Calculated properties

We ran HSE06 ΔSCF on r2SCAN+rVV10 geometries on a C atom (bonded to H and 2 C) of intact adsorbed pyrrole on clean Ge(100)-p(2×2) with buckled dimers (adsorption density 0.78 nm⁻²) (remark: less sure, as electrons probably drifted into a level that the hole pulls down) and found that its core-level C 1s binding energy (from the vacuum level of the adsorbate-free surface, calibrated to one measured line) is 289.59 eV. When Ta on Zr's site in ZrSi2 (Cmcm) (rich limits set by the pure elements or spontaneous vacancies, ignoring other compounds) is calculated with optB86b-vdW on r2SCAN geometries (remark: not checked against measurements), the solution energy (Zr-rich, Ta from bulk Ta) is 1.35 eV and the solution energy (Si-rich, Ta from bulk Ta) is -0.66 eV. We ran HISS on an As vacancy in the interfacial region of pseudomorphic In0.5Ga0.5As on InP(001) (in the In0.5Ga0.5As, 6.6 Å away from interface 1, site bonded to 2 gallium and 2 indium atoms) (remark: one site in one model; a metastable level in HSE06; the same calculation in HSE06 missed its lab check) and found that its transition level above valence band of In0.5Ga0.5As (+3/+2) is 0.21 eV. We ran r2SCAN ΔSCF on r2SCAN+rVV10 geometries on a C atom (in C2H6Al; bonded to 3 H and Al; C-Al 1.99 Å) of the adsorbed product of the step O-H* + AlMe3 → O-AlMe2* + CH4 on (111) surface of TiN with a full oxygen overlayer where the next nitrogen layer would lie and hydrogen on every third oxygen atom (adsorption density 1.08 nm⁻²) (remark: its lab check passed, but had no case like this; an idealized termination; the product may have lower forms; the hole is probably overscreened in this small cell) and found that its core-level C 1s binding energy (from the Fermi level, calibrated to one measured line) is 284.03 eV. When the (Zr_Hf–La_Hf) defect complex in baddeleyite-type HfO2 (charge 0, spin 1/2, about C1 symmetry, nucleus: Zr with 7 O at 1.97 to 2.27 Å, part of the defect, 3.89 Å from the atom with the most spin) is calculated with PBEsol on HSE06 geometries (remark: the isotropic part lacks core polarization), the axial ⁹¹Zr hyperfine coupling b (A∥ = a + 2b) is -0.07 MHz. When the (V_In–Ga_Zn) defect complex in monoclinic ZnGaInO4 (No. 10) (ordered-cation cell, In site, coordination number 6 (O), d_avg = 2.19 Å, M = 1 μB (q = +1), M = 2 μB (q = 0), metastable at q = +1) is calculated with DD-r2SCAN (remark: may be a broken-symmetry spin state; one charge is never the lowest (negative U); the same atoms are lower as another defect; the carrier's state changes on the way, so the curve is extrapolated; such barriers missed their lab check, and real ones can be far lower), the Marcus capture barrier (electron capture at charge +1) is 0.40 eV. We ran r2SCAN ΔSCF on r2SCAN+rVV10 geometries on a Cl atom (bonded to Mo, and to 3 Ta of the surface; one of 4 alike) of intact adsorbed MoCl5 on bare Ta(110) slab (adsorption density 0.81 nm⁻²) (remark: not checked against measurements; at best metastable, as a reacted form is lower) and found that its core-level Cl 2p3/2 binding-energy shift (relative to Cl bonded to H in gaseous HCl, after adding the adsorbate-free surface's work function) is -2.52 eV, its initial-state part of the Cl 2p3/2 shift (relative to Cl bonded to H in gaseous HCl, after adding the adsorbate-free surface's work function) is 1.86 eV and its final-state (screening) part of the Cl 2p3/2 shift (relative to Cl bonded to H in gaseous HCl, after adding the adsorbate-free surface's work function) is -4.38 eV. When adsorbed CCF2 on Ir(100) is calculated with rev-vdW-DF2, the net Bader charge on the adsorbate is -0.54 e, the work function change on adsorption (one adsorbate per 1.19 nm²) is 0.10 eV and the highest harmonic wavenumber of the adsorbate is 1274 cm-1. When an In atom (bonded to 6 O; 2.65 Å from the defect) at interstitial H (charge +1; as a hydroxyl; nearest metals In at 2.6 Å, Zn at 2.7 Å, In at 2.8 Å, In at 2.8 Å and Ga at 2.9 Å) in amorphous oxide with a metal composition of In:Ga:Zn = 5:1:6 is calculated with LAK on r2SCAN geometries (remark: such values missed their lab check, which had only other elements; a learned potential made the glass), the quadrupole coupling C_Q of ¹¹⁵In is -319 MHz. When the decomposition of surface-bound BH2I to surface-bound BH2 and iodine adatom on Mo(111) is calculated with harmonic transition-state theory on RPBE//rev-vdW-DF2 (remark: no saddle was found on the path), the log10 of the forward rate constant in s⁻¹ (200 °C) is 13.0, the log10 of the forward rate constant in s⁻¹ (300 °C) is 13.1, the log10 of the forward rate constant in s⁻¹ (400 °C) is 13.1 and the log10 of the reaction probability per collision from the gas (300 °C) is -1.5. We ran rev-vdW-DF2 on HF adsorbed on Al-terminated Al3Ti(110) precovered with 15.0 F per nm² (1.4 nm² cell) (remark: the surface itself rearranges; the layer rearranges into a lower form than its reference; may include a further rebuilding of the surface) and found that its net Bader charge on the adsorbate is -0.02 e, its work function change on adsorption is 0.38 eV and its highest harmonic wavenumber of the adsorbate is 3753 cm-1. We ran optB88-vdW//rev-vdW-DF2 on the reaction CH3CH(CH3)OH* → CH3C(CH3)OH* + H* on Ru(0001) precovered with 0.6 cymene per nm² (1.59 nm² cell, cymene: p-cymene) (remark: the same calculation in rev-vdW-DF2 missed its lab check on clean surfaces' barriers; the clean surface's cell may differ in width) and found that its energy of the transition state less that on the clean surface, both relative to the gas is 0.04 eV. When the etch step (*N)2(*NH)Si(NH2) + HF(g) → (*N)(*NH)SiF(NH2) + *NH (HF breaking the Si-N back bond (to *N)) on amorphous Si3N4 with 4.3 NH2 and 4.3 NH per nm² (at the Si that starts bonded to N at 1.71, N at 1.71, N at 1.81 and N at 1.85 Å, whose 1.85 Å bond breaks, 1.16 nm² cell) is calculated with rev-vdW-DF2//r2SCAN+rVV10 (remark: not checked against measurements; its edge-sharing tetrahedra may be unusually reactive; one patch of a glass that a learned potential made; one site of one small amorphous model; the surface is metastable, as it has a lower form), the reaction energy (from the separated reactants to the product) is -1.92 eV. We ran LDA on r2SCAN+rVV10 geometries on a free-standing (100) slab of polar orthorhombic (Pca21) ZrO2 with 6 cation layers (c-polar, 1×2 surface cell (51 Å²), clean faces, 1 Ta_Zr + 1 N_O, both at the second cation layer) (remark: not checked against measurements; the doped film is only metastable) and found that its solution energy (taking up monoclinic TaON and giving off monoclinic ZrO2) is 0.520 eV per Ta and its change on doping in the vacuum-level step (face near the dopants minus far face) is -0.07 eV. We ran DFT (PBEsol) on the band of the C-H stretch of CH3 bonded to N (one mode per cell) at the reacting site after the step O-H* + HfCp(NMe2)3 → O-Hf(NMe2)3* + CpH on (101)-oriented alpha-cristobalite SiO2 with 4.9 Q3 Si-OH surface sites per nm² (cell covering 1.6 square nanometres) (remark: the product may have lower forms) and found that its mean length of the stretching bonds is 1.100 Å. We ran r2SCAN+rVV10 + harmonic transition-state theory on rescaled rev-vdW-DF2 geometries and vibrations on outward diffusion of N at the Al-terminated Al3Ta(110) surface (the most weakly bound atom of an adsorbed layer of 4.3 N atoms/nm² (3 per cell), with the others left on the surface, from its most stable site up to 2.15 Å deep to that on the surface) (remark: not checked against measurements) and found that its log10 of the rate constant in s⁻¹ (200 °C) is 0.8, its log10 of the rate constant in s⁻¹ (300 °C) is 2.9 and its log10 of the rate constant in s⁻¹ (400 °C) is 4.5. When the (V_N–Y_Al) defect complex in AlN (charge 0, spin 1/2, about Cs symmetry, nucleus: Al with 4 N at 1.88 to 1.93 Å, 4.78 Å from the atom with the most spin) is calculated with HSE06 hybrid DFT (remark: the isotropic part lacks core polarization), the isotropic ²⁷Al hyperfine coupling a is 9.66 MHz and the axial ²⁷Al hyperfine coupling b (A∥ = a + 2b) is 1.05 MHz. We ran r2SCAN on r2SCAN+rVV10 geometries on a C atom (bonded to H, O and 2 C; C-O 1.42 Å, C-C 1.52 Å) of intact adsorbed Ti(OiPr)4 on bare Cu(111) (coverage 0.67 per nm²) (remark: the hole is probably overscreened in this small cell; a charge-transfer final state, so the main line may lie higher) and found that its Bader charge of C (with the core hole, counting its charge) is -0.55 e and its adsorbate's gain of Bader electrons with the core hole (which overstates the charge transfer) is 0.65. When the reaction Cu(cyclo[CH2CH2CHCHCH2CHCHCH])* → Cu* + cyclo[CH2CH2CHCHCH2CHCHCH]* on Al/Cu-terminated η2-CuAl(001) (axes b < c < a) is calculated with harmonic transition-state theory on r2SCAN+rVV10//rev-vdW-DF2 (remark: the same calculation in rev-vdW-DF2 missed its lab check on barriers; the saddle has no imaginary mode on a rigid slab), the log10 of the forward rate constant in s⁻¹ (200 °C) is 6.8, the log10 of the forward rate constant in s⁻¹ (300 °C) is 7.5, the log10 of the forward rate constant in s⁻¹ (400 °C) is 8.1 and the log10 of the backward rate constant in s⁻¹ (300 °C, per site at unit coverages) is 10.9. When a Janus monolayer of SnS-type Sn2STe with the SnS half above and the SnTe half below (fixed-lattice homogeneous switching) is calculated with r2SCAN meta-GGA (remark: not checked against measurements; the gap closes away from the polar form, so it's sensitive to the k-mesh), the switching barrier is 258.76 meV per 4-atom cell. When the (Mg_Ga–Mg_Ga) defect complex in beta-Ga2O3 (charge 0, spin 1, on the Ga site with 4 O at a mean 1.84 Å and the Ga site with 6 O at a mean 2.00 Å, about C1 symmetry, nucleus: Ga with 4 O at 1.82 to 1.88 Å, 1.88 Å from the atom with the most spin) is calculated with DD-PBE0 on HSE06 geometries, the quadrupole coupling eQVzz/h of ⁶⁹Ga is 27.5 MHz and the net spin on the atom (in its Voronoi cell) is -0.006 electrons. When Tc_Zr in monoclinic ZrO2 (charge -1, spin 1, about C1 symmetry, nucleus: Zr with 7 O at 2.05 to 2.27 Å, 3.18 Å from the atom with the most spin) is calculated with HSE06 hybrid DFT (remark: hardly checked against measurements for such a metal; the isotropic part is numerically unsure by about 3 MHz; the isotropic part lacks core polarization), the isotropic ⁹¹Zr hyperfine coupling a is -6.44 MHz. When the (Si_As–Ga_As) defect complex in GaAs (charge 0, spin 1/2, about C1 symmetry, nucleus: Ga with 3 As at 2.43 to 2.47 Å and 1 Ga at 2.52 Å, 2.52 Å from the atom with the most spin) is calculated with PBEsol on HSE06 geometries (remark: sensitive to the k-mesh), the net spin on the atom (in its Voronoi cell) is 0.110 electrons. When Ru on In's site in zinc-blende InP (F-43m) (net spin 1 μB at charge 0 and 2 μB at charge -1) is calculated with r2SCAN meta-GGA (remark: one charge would lose its carrier to a band; such energies were too low in their lab check), the vertical photoionization energy (electron release from charge -1) is 0.09 eV and the vertical emission energy if radiative (hole capture at charge -1) is 0.94 eV. When aqueous-phase Si-N cleavage by HF + H3PO4 in Si(NH2)(OH)2-N(SiH3)2 (SiN cluster model) (associative mechanism, 3 additional explicit waters, preformed etchant complex at 1 mol/L) is calculated with ωB97M-V/SMD//B3LYP-D4 (remark: this method missed its lab check), the electronic energy of the product complex relative to the separated reactants is -142.4 kJ/mol. We ran PBEsol (partly with r2SCAN force constants) + T-matrix and Boltzmann transport on W_Si in 4H-SiC (polytype 4H, Si k-site, defect charge +1, spin S = 1/2, no carrier-phonon scattering, orientational average) (remark: the same calculation in r2SCAN missed its lab check on dopants that give free carriers; the defect's scattering is probably a little low; leaves out scattering by the defect's spin or reorientation; rough, as its electronic state depends on the k-points; the force constants are rough; sensitive to a small gap between the defect's levels) and found that its lattice thermal conductivity at 300 K (1e17 defects/cm³) is 416 W/(m K), its lattice thermal conductivity at 300 K (1e18 defects/cm³) is 362 W/(m K), its lattice thermal conductivity at 300 K (1e19 defects/cm³) is 231 W/(m K) and its lattice thermal conductivity at 300 K (1e20 defects/cm³) is 91.7 W/(m K). When gaseous AlMe3(NCMe) (name: (acetonitrile)trimethylaluminium) is calculated with G0W0@ωB97X-D3(BJ)//ωB97X-D3(BJ) (remark: not checked against measurements), the binding energy of occupied level 8 (counted from the highest, with levels of like energy grouped) is 18.8 eV, the binding energy of occupied level 9 (counted from the highest, with levels of like energy grouped) is 20.8 eV, the binding energy of occupied level 10 (counted from the highest, with levels of like energy grouped) is 26.2 eV and the binding energy of occupied level 11 (counted from the highest, with levels of like energy grouped) is 30.4 eV. We ran RPBE//rev-vdW-DF2 on the reaction Ni(CH2CHCH2)Cp(g) + 8 H2O2(g) → Ni(s) + 8 CO2(g) + 13 H2(g) (remark: this method missed its lab check, putting depositions too far uphill) and found that its electronic reaction energy is -22.41 eV, its reaction free energy with each gas at 1 bar (200 °C) is -31.34 eV, its reaction free energy with each gas at 1 bar (300 °C) is -32.70 eV and its reaction free energy with each gas at 1 bar (400 °C) is -34.08 eV. We ran r2SCAN+rVV10 on a shorted capacitor of wurtzite Al0.67Sc0.33N (0001) between Mo(110) electrodes (8 cation planes thick, ordered alloy with zigzag chains of the rarer cation, at +1% biaxial strain, bcc Mo strained to fit the film, abrupt single-domain model) (remark: not checked against measurements) and found that its out-of-plane polarization in the film's middle as a share of the bulk's is 103 %. We ran r2SCAN meta-GGA on grain boundary diffusion of Al along the Σ5 (310)[001] symmetric tilt grain boundary in fcc Rh (remark: this method missed its lab check) and found that its activation energy including any defect formation (along [1-30]) is 2.24 eV. When wurtzite Al0.67Sc0.33N co-doped with Ca (8.33% of cation sites) and Hf (8.33% of cation sites) (zero stress, one Al24Sc16Hf4Ca4N48 SQS supercell, best unconstrained minimum-energy path found for switching 48 f.u.) is calculated with HSE06 on r2SCAN+rVV10 geometries, the calculated band gap (at the transition state) is 2.57 eV. We ran r2SCAN molecular dynamics on one impact of a neutral 50 eV Ar atom on Si(100)-(2×1), with one F on each dimer atom (incident along the normal, aimed at a point 0.1 Å from the middle of the widest gap between the top atoms, on a line that passes 1.89 Å from Si 1.2 Å below the top and 0.15 Å from Si 2.5 Å below the top, slab at 0 K, depths below the host's highest atom, negative above it) (remark: one trajectory, not a mean) and found that its gain in potential energy (at 503.9 fs) is 14.05 eV.